DFT results

According to r²SCAN-L, Sn2BiSbSeS4 (space group Cm) (remark: doubtful: it includes the strain energy of another functional's geometry) has an E_mix (ref. Sn2BiSbSe5 and Sn2BiSbS5, both Cm) of -2.313 meV per atom.
At the PBE0 level, Bi1 S1 Sb1 Se4 Sn2 (space group Cm) (remark: doubtful: it includes the strain energy of another functional's geometry) shows an E_mix (ref. Sn2BiSbSe5 and Sn2BiSbS5, both Cm) of 14.42 meV per atom.